Computed values

Task: estimate the DFT (r2SCAN) result for natisite-type TiLi2SiO5.
Answer: magnetic moment 0.00 μB/atom

Task: estimate the r²SCAN+U result for rhombohedral NiSiF6 (space group R-3) (remark: the magnetic order is undecided).
Answer: magnetic moment 0.25 μB/atom

Task: estimate the DFT-PBEsol result for orthorhombic Ca3BN4 (space group Cmmm).
Answer: magnetic moment 0.00 μB/atom

Q: What does DFT (r2SCAN) give for tetragonal Al2Re (space group I4/mmm)?
A: The magnetic moment is 0.28 μB/atom.

Task: estimate the DFT (r2SCAN) result for tetragonal CoThB (space group P4/nmm) (remark: the magnetic order is undecided).
Answer: magnetic moment 0.09 μB/atom

Task: estimate the hybrid DFT (HSE06) result for trigonal GaKSbH (space group P3m1).
Answer: magnetic moment 0.00 μB/atom

Q: What does DFT (r2SCAN) give for monoclinic MoSeS (space group Pm)?
A: The magnetic moment is 0.00 μB/atom.

Task: estimate the r²SCAN+rVV10 result for orthorhombic CuYBaSe3 (space group Cmcm).
Answer: magnetic moment 0.00 μB/atom

Task: estimate the r²SCAN+rVV10 result for Cs3PdF5 (space group Pnma).
Answer: magnetic moment 0.00 μB/atom

Q: What does DFT (r2SCAN) give for hexagonal Mg3B2 (space group P6_3/mmc)?
A: The magnetic moment is 0.00 μB/atom.

Q: What does DFT (r2SCAN) give for monoclinic ZrLi2F6 (space group C2/c)?
A: The magnetic moment is 0.00 μB/atom.

Q: What does DFT-PBEsol give for Li3Sn (space group Fm-3m)?
A: The magnetic moment is 0.00 μB/atom.